RPBE//rev-vdW-DF2 gives the reaction TaCp(NH)* → Ta(Cp)* + NH* on N-terminated ε-TaN(10-11) (remark: no saddle was found on the path) a maximum energy along the proposed reaction path, relative to the adsorbed reactant of 0.41 eV. r2SCAN meta-GGA predicts that Cu solute diffusion along the fcc-Rh Σ7 (321)/[-111] symmetric tilt GB (remark: this method missed its lab check) has an E_seg relative to the most stable bulk Rh site (negative = bound) of -0.19 eV. r²SCAN+rVV10 predicts that the reaction S-H* + AlMe3 → S-AlMe2* + CH4 (first ligand exchange) on Ge(100) (2×1) dimer surface, one SH and one H per dimer, SH on the same-side atom of successive dimers (1.28 nm² surface cell) has an Al–S distance for the bond formed in the reaction, in the product of 2.27 Å. r²SCAN+rVV10 predicts that layered hexagonal phase of GaN containing magnesium at 8.33% and titanium at 8.33% of the cation sites, constrained to stay flat (lattice-matched in plane to wurtzite (0001), biaxially strained by -2%, one SQS supercell (Ga40Mg4Ti4N48)) has a cell volume normalised by the number of cation sites of 21.92 Å³, a unit-cell c/a ratio of 1.635 and an in-plane film stress, averaged over the two in-plane directions (tensile > 0) of -30.5 GPa. DFT (PBEsol) predicts that Cr at a Σ = 13 (510)[001] symmetric tilt GB in body-centred cubic Mo (areal solute density 1/0.76 nm⁻²) (remark: only its sign in r2SCAN was checked against measurements) has a Rice-Wang embrittlement energy per solute atom, signed negative for embrittlers and positive for cohesion enhancers, solute at its lowest-energy site on either fracture surface of 0.23 eV. harmonic transition-state theory on optB88-vdW//rev-vdW-DF2 predicts that the reaction AlH3(N(CH3)3)* → AlH2(N(CH3)3)* + H* on Al-terminated Al3Ti(110) precovered with 15.0 F per nm² (1.4 nm² cell) (remark: the same calculation in rev-vdW-DF2 missed its lab check on clean surfaces' barriers; the surface itself rearranges; the layer rearranges into a lower form than its reference; an adsorbed state may be short-lived; it may split as it lands; the layer has a lower arrangement that the search missed; the barrier may be far too high, as the path may not begin at the reactant's lowest pose; counts from the reactant's rearranged layer; the top may be too high, as its layer is in a higher form than the reactant's; may include a further rebuilding of the surface; may be too fast, as any rise to the separated fragments isn't counted) has a base-10 logarithm of the forward reaction rate constant in s⁻¹ at 200 °C of 1.2, a base-10 logarithm of the forward reaction rate constant in s⁻¹ at 300 °C of 3.0 and a base-10 logarithm of the forward reaction rate constant in s⁻¹ at 400 °C of 4.3. RPBE predicts that N diffusion along the coincidence interface of Mo(001) with TiN(001) (near-coincidence 8:9 cell, rotated through 45°, TiN layer under -0.7% and -0.7% in-plane strain) (remark: the same calculation in r2SCAN missed its lab check; an idealized interface) has an Arrhenius activation energy for diffusion along [010], including any point-defect formation term of 1.21 eV, an Arrhenius activation energy for diffusion along [-100], including any point-defect formation term of 1.21 eV, an activation energy difference relative to bulk diffusion, along the easiest direction of 0.52 eV and a lowest grain-boundary diffusion activation energy relative to bulk, including the segregation energy of -1.28 eV. r²SCAN-D4//ωB97X-D3(BJ) gives gas-phase PH3 activation by RhCl(PF3) through oxidative addition to yield RhH(PH2)Cl(PF3) (remark: the same calculation in ωB97M-V missed its lab check on transition metals' reaction enthalpies; a species has a lower, rearranged form) a ΔHr(T = 298 K) of -184.7 kJ mol⁻¹.